With RPA@PBEsol, we obtain for ZrVN$_2$ (P4/mmm, tetragonal) (remark: doubtful: it includes the strain energy of another functional's geometry) an energy of mixing from ZrN and VN in the Fm-3m structure of 101.3 meV/atom.
With RPA@PBEsol, we obtain for ZrV$_3$N$_4$ (Pm$\bar{3}$m, cubic) (remark: doubtful: it includes the strain energy of another functional's geometry) an energy of mixing from ZrN and VN in the Fm-3m structure of 95.72 meV/atom.